We ran r²SCAN on tantalum pentoxide (Pmmn) (uniaxial [001] strain of -2%) and found that its strain-induced change in total energy is 8.305 meV/atom and its uniaxial stress (+ tensile, − compressive) is -11.70 GPa.

When CdZn2HgSeTe3 (Cm) (biaxial ε_∥ = -1%, (001) plane) is calculated with GGA-PBEsol, the strain-induced change in total energy is 0.970 meV/atom and the average in-plane stress (σ_xx + σ_yy)/2 (tensile > 0) is -0.532 GPa.

When Li2SnGeSe3S (Cm) (+1.6% biaxial (100) strain at constant perpendicular cell length) is calculated with SevenNet-0 (machine-learned potential), the strain-induced change in total energy is 2.512 meV/atom and the average in-plane stress (σ_xx + σ_yy)/2 (tensile > 0) is 0.982 GPa.

When Cu2HgSnTe4 (I-42m) (biaxial ε_∥ = +0.75%, (001) plane) is calculated with PET-MAD-S 1.6 (machine-learned potential), the strain-induced change in total energy is 0.500 meV/atom and the average in-plane stress (σ_xx + σ_yy)/2 (tensile > 0) is 0.359 GPa.

We ran r²SCAN on RbMgBi (P4/nmm) (biaxial ε_∥ = -0.75%, (110) plane) and found that its strain-induced change in total energy is 0.586 meV/atom and its average in-plane stress (σ_xx + σ_yy)/2 (tensile > 0) is -0.354 GPa.

We ran PET-OMat-S (machine-learned potential) on Ta2Se3 (P21/m) (-3% biaxial strain in the (010) plane) and found that its strain-induced change in total energy is 18.41 meV/atom and its average in-plane stress (σ_xx + σ_yy)/2 (tensile > 0) is -4.976 GPa.

When MgZn4O5 (I4/mmm) (-0.75% biaxial strain in the (100) plane) is calculated with r²SCAN, the strain-induced change in total energy is 1.181 meV/atom and the average in-plane stress (σ_xx + σ_yy)/2 (tensile > 0) is -2.631 GPa.

We ran Stillinger-Weber (force field) on Zn7Se4S2Te (Cm) (strained +1.8% in shear between [001] and [010]) and found that its strain-induced change in total energy is 0.893 meV/atom and its τ is 0.701 GPa.